When the F in-diffusion saddle point for the Al termination of RuAl(100) (F overlayer of 5.6 nm⁻² (4/cell), least-bound adatom between its lowest-energy sites at depth ≤ 2.15 Å and at 2.15–4.3 Å, the rest remaining on the surface) is calculated with rev-vdW-DF2 (remark: rough, as the saddle is mainly a motion of other atoms; the saddle leads to a state with another adatom moved), the lower of the two F vibrational frequencies perpendicular to the path (host atoms fixed) is 267 cm^-1 and the F local vibrational mode (LVM) frequency, higher of two normal to the migration path, host frozen is 392 cm^-1.